DFT results

1. ordered Ga0.6Al0.4P0.4Sb0.6 (R3m), biaxial ε_∥ = +0.5%, (0001) plane: DFT-HSE06 a 4.170 angstrom, cell length c 50.92 angstrom, theoretical density 4.486 g/cm3, average nearest-neighbor distance 2.489 angstrom, minimum distance from P to its nearest neighbors 2.378 angstrom, maximum first-shell P–neighbour separation r_max 2.497 angstrom
2. Nb2RuN (P-6m2): DFT-HSE06 heat of formation -0.47 eV atom⁻¹